First-principles data

A15 Ti3Ir(111) (Pm-3n) was studied in r2SCAN meta-GGA (remark: on (111), with the saddle 0.90 eV below the gas), where its r2SCAN E_act for surface dissociation of H2O (gas-phase initial state) equals 0.00 eV.

Within r2SCAN meta-GGA, FeB-type YCu(101) is found to have a workfunction of 2.7 eV.

Sr16Al24AsO48Se3 (F-43m) was studied in r2SCAN meta-GGA, where its calculated bandgap energy equals 0.0 eV.

Sc3AsS2 (Immm) was studied in r2SCAN meta-GGA, where its enthalpy of formation equals -2.0 eV per atom.

BaYCuSe3 (Cmcm) was studied in r2SCAN+rVV10 (remark: without LO-TO splitting), where its highest phonon wavenumber at q = 0 (without LO–TO splitting) equals 209 cm-1.

WSi35C36 (P3m1) was studied in r2SCAN meta-GGA, where its volume per atom equals 10 Å³/atom.

CaSc5Pd6 (P4/mmm) was studied in r2SCAN meta-GGA, where its modulus of rigidity equals 37 GPa and its elastic modulus (E) equals 98 GPa.

Within r2SCAN meta-GGA, a dilute Ga solute in ordered TiGe0.5Si1.5 (Pmmn) is found to have a Ga solution energy E_sol of -0.25 eV, a solution enthalpy ΔH_sol of Ga at the solid solubility limit of -0.25 eV, a misfit volume of Ga of -0.3 Å3 and a heat of solution at saturation minus that from the element of 0.00 eV.

Within r2SCANh, ordered Cu2Hg0.125Zn0.875GeS4 (P-42m) is found to have an enthalpy of formation of -0.6 eV per atom.

Within r2SCAN meta-GGA, TiW3B4 (Pmm2) is found to have a volume per atom of 10 Å³/atom.

Nb2Al3(101) (Fdd2) was studied in r2SCAN meta-GGA, where its surface energy σ equals 1.8 J m⁻².

PtAu2Sn4 (C2/m) was studied in r2SCAN+rVV10, where its modulus of rigidity equals 33 GPa and its elastic modulus (E) equals 88 GPa.